[transition-state theory on r²SCAN+rVV10] Nb2O5 in the amorphous state, one Ar atom, at one cell's bottleneck, in a ring of 7 Nb and 7 O atoms, centred 1.84 Å from the nearest atom of the undisturbed glass, closest contact Ar to O 2.46 Å (remark: not checked against measurements; a learned potential made the glass; bonds of the glass change; uncertain by an order of magnitude or more; a real film may be far more permeable): decimal logarithm of the permeability P (mol m⁻¹ s⁻¹ Pa⁻¹) of that simulation cell in the dilute-gas limit at 25 °C = -54.9, decimal logarithm of the permeability P (mol m⁻¹ s⁻¹ Pa⁻¹) of that simulation cell in the dilute-gas limit at 200 °C = -39.8, decimal logarithm of the permeability P (mol m⁻¹ s⁻¹ Pa⁻¹) of that simulation cell in the dilute-gas limit at 400 °C = -32.2
[HSE06-D3(BJ)//r²SCAN+rVV10 with a ωB97M-V cluster correction] β-Si3N4(0001) with 6.0 NH2 and 6.0 NH per nm², etch step (*N)2(*NH)Si(CF3) + HCl(g) → (*N)2(*NH)SiCl + CHF3(g) (HCl replacing CF3), 1.50 nm² cell (remark: r2SCAN+rVV10 missed its lab check on barriers): forward barrier from the adsorbed state = 2.45 eV, saddle-point energy relative to the separated-reactant asymptote = 2.24 eV, reverse barrier from the adsorbed products = 3.86 eV
[harmonic transition-state theory on r²SCAN+rVV10//rev-vdW-DF2] reaction Ru(cod)(CO)3* → Ru(cod)(CO)2* + CO* on Ru(0001), cod: 1,5-cyclooctadiene (remark: the same calculation in rev-vdW-DF2 missed its lab check on barriers; a ligand is bound by another atom than usual; the saddle is mainly another motion than the bond's breaking): decadic logarithm of the forward rate coefficient in s⁻¹ at 200 °C = 12.2, decadic logarithm of the forward rate coefficient in s⁻¹ at 300 °C = 12.4, decadic logarithm of the forward rate coefficient in s⁻¹ at 400 °C = 12.6
[r²SCAN + transition-state theory with a kT/h prefactor] regular indium–oxygen bond near the interface of amorphous SiO2 deposited on amorphous InGaZnO4 (model 2), 0.4 Å into the amorphous SiO2 from interface 1, total charge 0, reaction: In-O + HF → In-F + H-O (remark: one path at one site in one model; the bonds that change differ from those named; not checked against measurements): order of magnitude, log10(k/s⁻¹), of the forward rate with zero-point vibrational energy correction at 125 °C = -3.0, order of magnitude, log10(k/s⁻¹), of the forward rate with zero-point vibrational energy correction at 400 °C = 3.7
[PBEsol] wz-AlN:Mg,Si with 8.33% Mg and 8.33% Si as percentages of all cation sites, (0001) film at +1% biaxial strain, one quasi-random Al40Mg4Si4N48 cell (remark: the same calculation in HSE06 missed its lab check): computed E_gap (counting any defect levels) = 3.3 eV
[HSE06] an adatom of In on free-standing monolayer phosphorene (remark: such sites, shapes and spins missed their lab check): Δz of In above the outermost atomic plane (q = 0) = 2.15 Å, q_Bader(In), charge state 0 = 0.61 e, total spin magnetization for charge state -1 = 0.0 μ_B, shortest In–P bond length, charge state -1 = 2.80 Å, Δz of In above the outermost atomic plane (q = -1) = 2.06 Å, q_Bader(In), charge state -1 = 0.48 e
[PBEsol + Boltzmann transport with a constant relaxation time] CuAu-type NaBi, r2SCAN structure (remark: the same calculation in r2SCAN missed its lab check on Hall coefficients for a constant mean free path; without dispersion, so weakly bound layers or chains may lie too far apart; the lattice has imaginary phonons at 295 K in one or more functionals; a component's sign depends on the scattering that is assumed; so anisotropic that a polycrystal's value can lie far from the mean): low-field Hall coefficient R_0 for H ∥ a at T = 295 K = 1.24 ×10⁻¹⁰ m³/C, ordinary Hall resistivity per unit field ρ_H/B at 295 K for weak B along c (negative for electron-like conduction) = -0.182 ×10⁻¹⁰ m³/C, ordinary Hall effect (OHE) coefficient averaged over orientations at 295 K (weak field, negative for electrons) = 0.768 ×10⁻¹⁰ m³/C
[r²SCAN] amorphous In-Ga oxide (In:Ga = 3:1), Ga atom (bonded to 5 O; 3.90 Å from the defect) at an O vacancy (charge +2; the missing O was bonded to 3 In; nearest metals In at 2.3 Å, In at 2.4 Å, In at 2.5 Å, In at 2.8 Å and Ga at 3.7 Å) (remark: not checked against measurements; a learned potential made the glass; without the cell's charged background, about 0.2 eV higher per unit of positive charge; with the core hole its sign may differ): initial-state Ga 1s binding energy relative to the average for gallium in the defect-free film = 0.19 eV, Ga 1s binding energy shift without final-state effects, relative to the same atom in the absence of the defect = 0.25 eV
[RPBE] α-Fe, Sb on a lattice site (Sb_Fe) (remark: this method missed its lab check): Ω_rel = 11.7 Å³, rate of change of formation energy with (110) in-plane biaxial tensile strain = -143 meV/%, strain derivative of the defect formation energy under uniaxial tension along [100] = -38 meV/%
[LAK ΔSCF on r²SCAN geometries] a-InGaZnO (In:Ga:Zn = 1:3:6), nearest metal to an H on metal at an O vacancy holding one H (charge -1; with two electrons trapped on metals) (remark: not checked against measurements; a learned potential made the glass; some sites may ionize in a larger cell; most sites are probably less stable than at charge +1): Ga 2p XPS BE shift variability between sites where the probed atom is Ga (1 SD, n = 6) = 0.28 eV
[DD-PBE0] one N atom replacing one O atom in amorphous In-Zn oxide (In:Zn atomic ratio 5:1) (remark: a learned potential made the glass; not checked against measurements, and a related check on crystals missed; a single hole may be bound too weakly): standard deviation over sites of the effective correlation energy U = 0.52 eV
[spin-polarized r²SCAN+rVV10 on geometries relaxed without spin] a shorted capacitor of wurtzite AlN (0001) between SrO-ended SrRuO3(001) electrodes, 8 cation planes thick, cubic perovskite SrRuO3 strained to fit the film, abrupt single-domain model (remark: the same calculation in HSE06 missed its lab check; an electrode reconstructed; carriers spilled into the film in r2SCAN+rVV10, so barriers and fields reflect a pinned band edge, not the interface): n-type Schottky barrier with polarisation pointing away from the interface = 5.12 eV, n-type SBH (polarization into the interface) = 0.04 eV, Φ_p (P pointing away from the interface) = -0.39 eV, hole barrier Φ_h at the interface with positive bound polarization charge = 4.69 eV
[binary-encounter-Bethe (BEB) theory on Hartree-Fock orbitals with an ωB97M-V threshold] gaseous Zn(OAc), name: (acetato)zinc (remark: not checked against measurements): Maxwellian-averaged ionization rate coefficient at an electron temperature of 2 eV = 3e-16 m³/s, Maxwellian-averaged ionization rate coefficient at an electron temperature of 3 eV = 1.9e-15 m³/s, Maxwellian-averaged ionization rate coefficient at an electron temperature of 5 eV = 1.1e-14 m³/s, Maxwellian-averaged ionization rate coefficient at an electron temperature of 10 eV = 5.9e-14 m³/s
[r²SCAN-D4//ωB97X-D3(BJ)] dipolar dissociation (DD) channel e⁻ + HfCl3(NCO) → [NCO]⁻ + [HfCl3]⁺ + e⁻ (gas phase) (remark: not checked against measurements): thermodynamic threshold energy at 0 K = 9.79 eV
[harmonic transition-state theory on r²SCAN+rVV10//rev-vdW-DF2] CH2(a) → CH(a) + H(a) on CoSi(100)-Co/Si (remark: the same calculation in rev-vdW-DF2 missed its lab check on barriers; the slab's lower magnetic state isn't used): decadic logarithm of the forward rate coefficient in s⁻¹ at 200 °C = 7.8, decadic logarithm of the forward rate coefficient in s⁻¹ at 300 °C = 8.7, decadic logarithm of the forward rate coefficient in s⁻¹ at 400 °C = 9.4, lg(k_rev/s⁻¹) at 300 °C, site-normalised, unit coverages = 8.7
[RPBE//r²SCAN+rVV10] bare W(110), reaction SiMe3Cl → C3H8ClSi* + H* (by C-H scission; SiMe3Cl = chlorotrimethylsilane), 1.13 nm² cell (remark: not checked against measurements): reaction energy from the separated reactants to the adsorbed products = -0.07 eV
[PBE0-D3(BJ)//ωB97X-D3(BJ)] Ru(CO)4 + Br⁻ channel of DEA to gaseous RuBr(CO)4 (remark: not checked against measurements): thermodynamic threshold energy at 0 K = -0.84 eV
[r²SCAN] a-InGaZnO (In:Ga:Zn = 10:1:1), O atom (bonded to 2 In and 1 Ga; 3.95 Å from the defect) at interstitial H (charge -1; as a hydroxyl; nearest metals Zn at 2.5 Å, In at 2.6 Å, In at 2.7 Å, In at 3.4 Å and In at 3.6 Å) (remark: not checked against measurements; a learned potential made the glass; it may ionize in a larger cell; metals trap two of the electrons, and in HSE06 such forms are almost never as stable as charge +1; includes a lasting rearrangement of the glass; without the cell's charged background, about 0.2 eV higher per unit of positive charge; with the core hole its sign may differ): initial-state O 1s binding energy relative to the average for oxygen in the defect-free film = 0.30 eV, O 1s binding energy shift without final-state effects, relative to the same atom in the absence of the defect = 0.14 eV
[transition-state theory on rev-vdW-DF2//r²SCAN+rVV10] AlN(0001) surface terminated by NH2 on three quarters of the top Al and by NH3 on the remaining quarter, reaction N-H* + RuCpEt(CO)2 → N-Ru(C5H5)(CO)2* + C2H6 (RuCpEt(CO)2 = dicarbonyl(cyclopentadienyl)(ethyl)ruthenium), 1.00 nm² cell, gas at 10 Pa (remark: this method missed its lab check on sticking probabilities; a lower path may exist; the polar slab has an unscreened field; with estimated vibrations): log10 of the first-order rate constant for reaction of the adsorbed species, in s⁻¹, at 250 °C = -12.2
[PBEsol on r²SCAN+rVV10 geometries] shorted PbTiO3-based FeCAP (P4mm phase, (001) orientation) with Pt(001) electrodes, 9 cation planes thick, ending in TiO2, fcc Pt strained to fit the film, abrupt single-domain model (remark: the same calculation in r2SCAN+rVV10 missed its lab check; the film is so thin that its interfaces distort its middle; a band edge is near the Fermi level in r2SCAN+rVV10, so carriers may spill into the film; includes any change in the interface's bonding): change in the interfacial barrier E_C − E_F on ferroelectric switching (P away from minus toward the electrode) = 0.61 eV
[rev-vdW-DF2] the reaction (CH3)3CN* → CH3C(CH2)(CH3)N* + H* on Si-terminated tetragonal MoSi2(112) precovered with 16.9 Si per nm², 1.24 nm² cell (remark: this method missed its lab check on clean surfaces' barriers; the layer has a lower arrangement that the search missed; the surface itself rearranges; counts from the reactant's rearranged layer): coverage-induced shift of the transition-state energy from its clean-surface value, both relative to the gas phase = -0.07 eV
[r²SCAN] 4H-SiC, complex of F at an interstitial site and Al substituting for Si (F_i–Al_Si), 4H polytype, charge 0, Cs symmetry, atom: the defect's F, with 1 C and 1 Al as neighbours: highest local vibrational mode (LVM) frequency with only this atom allowed to move = 789 cm^-1, second-highest vibrational wavenumber from the single-atom partial Hessian (all other atoms frozen) = 265 cm^-1, Einstein-oscillator wavenumber ν̃_E for one atom vibrating along its axis of smallest force constant in an otherwise rigid lattice = 143 cm^-1
[ωB97X-D3(BJ)] gaseous SbBr3⁺, doublet, cation of: antimony tribromide: harmonic frequency ω_1 (of 6 modes, lowest first) = 74 cm^-1, harmonic frequency ω_2 (of 6 modes, lowest first) = 75 cm^-1, harmonic frequency ω_3 (of 6 modes, lowest first) = 97 cm^-1, harmonic frequency ω_4 (of 6 modes, lowest first) = 266 cm^-1, harmonic frequency ω_5 (of 6 modes, lowest first) = 310 cm^-1, harmonic frequency ω_6 (of 6 modes, lowest first) = 310 cm^-1
[RPBE] Rh self-diffusion along the Σ5 (001) twist grain boundary in fcc Rh (remark: the same calculation in r2SCAN missed its lab check; may depend on the cell's width): activation energy difference relative to bulk diffusion, along the easiest direction = -1.93 eV